First-principles data

ZrV₄Mo (F4̄3m, #216) was studied in HSE, where its density of states within about 0.4 eV of the Fermi level equals 0.965 states/eV per atom.